Calculated properties

DFT-r2SCAN predicts that interstitial H near the interface of amorphous Al2O3 on ZnO(11-20) (depth of 1.8 Å in amorphous Al2O3 from interface 1, 1 O neighbor(s) in charge state +1, 1 Al neighbor(s) in charge state -1) (remark: one site in one model; a metastable level in HSE06; the same calculation in HSE06 missed its lab check) has a 0/-1 trap level above the ZnO valence band edge of 0.83 eV.